Formula & Case & Functional & Electron affinity [eV] & measured \\
\hline
anatase HfO$_2$ (110) & d$_{slab}$ = 5.6 Å & PBEsol & 2.85 & HfO2 (phase not stated): electron affinity = 2.5 eV \\